Calculated properties

a-SiO2 with an OH site density of 4.1 sites/nm², reaction O-H* + Ir(MeCp)(chd) → O-Ir(MeCp)(chd·H)* (Ir(MeCp)(chd) = (1,3-cyclohexadiene)(methylcyclopentadienyl)iridium), 1.45 nm² cell by HSE06-D3(BJ)//r2SCAN+rVV10 (remark: r2SCAN+rVV10 missed its lab check on barriers; one patch of a glass that a learned potential made; the saddle may be that of another motion; the slab has a lower form) → activation barrier from the adsorbed state 1.04 eV, transition-state energy relative to the separated reactants -0.15 eV
hydroxylated m-HfO2(-111) (2.3 terminal OH/nm², 2.3 bridging OH/nm²), reaction Ru(tmm)(CO)3 → Ru(tmm)(CO)2* + CO (Ru(tmm)(CO)3 = tricarbonyl(trimethylenemethane)ruthenium), 1.31 nm² cell, gas at 10 Pa by transition-state theory on r2SCAN+rVV10 (remark: this method missed its lab check on sticking probabilities) → Arrhenius activation energy for reaction from the adsorbed state (250 °C) 1.48 eV, log10 of the prefactor of the reaction from the adsorbed state in s⁻¹ at 250 °C 13.0, log10 of the rate constant from the adsorbed state in s⁻¹ at 250 °C -1.2, lg(k_rev/s⁻¹), T = 250 °C 9.6, log10 of the reaction probability per impingement at T = 250 °C -10.9
bare TiN(100) surface, MoCl5 adsorbed on a full inhibitor layer of octylphosphonic acid (bound by OctPO3H2 → PC8H18O3* + ½ H2; 5.0 per nm²), less one molecule per cell,, 1.78 nm² cell by r2SCAN+rVV10 (remark: the adsorbed precursor is ionized, so this holds only at about one per cell) → d(Cl_mol···H_inh), shortest 2.70 Å, elevation of the precursor's Mo above the highest non-hydrogen atom of the undisturbed layer -0.2 Å, Bader charge of the adsorbate -0.58 e
O-precovered Ru(0001) (θ = 0.25 ML, hcp hollows, 2×2 structure), reaction HfCl4 → HfCl3* + Cl* at a full inhibitor layer of butanethiol (bound by BuSH → C4H9S* + ½ H2; 5.7 per nm²), less one molecule per cell,, 1.76 nm² cell, gas at 10 Pa by transition-state theory on r2SCAN+rVV10 (remark: not checked against measurements; from a constrained structure, not a true saddle; the inhibitors move aside, over an unknown barrier; the product can fall back, so it assumes a further step that takes 1 s; the reference layer relaxed to a lower form; the top may be a constrained point on the way into the layer; with estimated vibrations) → lg(r_net / s⁻¹) per site, competing pathways excluded, T = 150 °C -5.5, lg(r_net / s⁻¹) per site, competing pathways excluded, T = 250 °C -5.6, lg(r_net / s⁻¹) per site, competing pathways excluded, T = 350 °C -6.7
clean Cu(111), reaction Ru(tmm)(CO)3 → Ru(tmm)(CO)2* + CO* (Ru(tmm)(CO)3 = tricarbonyl(trimethylenemethane)ruthenium) at a full inhibitor layer of 1-hexene (bound by BuCHCH2 → C6H11* + ½ H2; 2.7 per nm²), 1.48 nm² cell by optB88-vdW//r2SCAN+rVV10 (remark: not checked against measurements; the inhibitors move aside, over an unknown barrier) → reaction energy to the adsorbed products, relative to the separated reactants -0.17 eV
W(110)-(2×1)-O (0.5 ML, threefold hollow sites), tricarbonyl(trimethylenemethane)ruthenium adsorbed on a full inhibitor layer of (dimethylamino)trimethylsilane (bound by SiMe3(NMe2) → SiC3H9* + C2H6N*; 1.2 per nm²), less one molecule per cell,, 1.70 nm² cell by r2SCAN+rVV10 → shortest distance from the molecule's H to the surface's W 2.96 Å, elevation of the precursor's Ru above the highest non-hydrogen atom of the undisturbed layer 1.4 Å, Bader charge of the adsorbate -0.01 e